First-principles data

Q: What does r²SCAN give for hexagonal tungsten triboride (WB3) [P63/mmc, No. 194]?
A: The net magnetic moment μ is 0.00 μ_B/atom.

Q: What does r²SCAN give for rhombohedral ordered Mg0.6Zn0.4O [R-3m, No. 166]?
A: The net magnetic moment μ is 0.00 μ_B/atom.

Task: estimate the HSE result for Cu3P [Pm-3m].
Answer: calculated electronic band gap 1.44 eV

Q: What does r²SCAN give for SrCe2O4 [P63/mmc]?
A: The cell volume per atom is 16.3 Å³/atom.

Task: estimate the r²SCAN result for the (001) surface of Zr6AgAu2 [Fmmm].
Answer: E_surf 1.48 J/m²

Q: What does r²SCAN give for cubic copper(III) fluoride (CuF3) [Fd-3m, No. 227]?
A: The enthalpy of formation is -1.64 eV per atom.

Task: estimate the r²SCAN result for cubic Ca3NF3 [Pm-3m, No. 221].
Answer: shear elastic modulus 57 GPa and Young's modulus (Y) 139 GPa

Task: estimate the r²SCAN result for the (001) surface of TiPt5Al [P4/mmm].
Answer: E_surf 1.97 J/m²

Task: estimate the HSE06+D3 result for orthorhombic ordered CdSe0.75S0.25 [Pmn21, No. 31].
Answer: cell volume per atom 26.9 Å³/atom

Q: What does r²SCAN give for ScGa2RhO6 [P21/m]?
A: The enthalpy of formation is -2.21 eV per atom.

Task: estimate the HSE result for monoclinic CaSi2O5.
Answer: calculated electronic band gap 7.04 eV

Q: What does r²SCAN+U give for hexagonal lutetium cobaltite (LuCoO3) [P63cm, No. 185]?
A: The enthalpy of formation is -2.51 eV per atom.

Q: What does r²SCAN give for orthorhombic TaTlN2 [Pbca, No. 61] (no spin)?
A: The enthalpy of formation is -0.69 eV per atom.

Task: estimate the r²SCAN+rVV10 result for tetragonal ordered Ge0.25Si0.75C [I-42m, No. 121].
Answer: calculated electronic band gap 1.81 eV

Task: estimate the r²SCAN+rVV10 result for Bi2CoIrSe2 [P212121].
Answer: shear elastic modulus 70 GPa and Young's modulus (Y) 174 GPa

Task: estimate the r²SCAN result for monoclinic Al4GaSc5ZnO16 [P2/m, No. 10].
Answer: shear elastic modulus 92 GPa and Young's modulus (Y) 239 GPa

Task: estimate the HSE06+D3 result for hexagonal GaSiAsSe [P-6m2, No. 187].
Answer: net magnetic moment μ 0.00 μ_B/atom

Task: estimate the HSE result for tetragonal AlGaBeGeN4 [I-4, No. 82].
Answer: B (HSE06) 208 GPa, modulus of rigidity from HSE06 135 GPa and E (HSE06) 334 GPa

Task: estimate the r²SCAN result for rhombohedral Sr6C32F7 [R3, No. 146].
Answer: bulk modulus B0 86 GPa

Task: estimate the DD-r²SCANH with spin-orbit coupling result for BaGa2Te4 [Cccm].
Answer: offset of the lowest direct gap above the band gap computed with DD-r²SCANH 0.29 eV

Q: What does r²SCAN give for orthorhombic Ni3K2S4 [Fmmm, No. 69]?
A: The net magnetic moment μ is 0.00 μ_B/atom.

Q: What does DD-r²SCANH with spin-orbit coupling give for orthorhombic AgLa2CsSe4 [Cmcm, No. 63]?
A: The offset of the lowest direct gap above the band gap computed with DD-r²SCANH is 0.09 eV.

Q: What does r²SCAN give for hexagonal BeReCN [P63mc, No. 186]?
A: The cell volume per atom is 9.0 Å³/atom.

Task: estimate the r²SCAN result for tetragonal Pa3ScN4 [P4/nmm, No. 129].
Answer: enthalpy of formation -1.83 eV per atom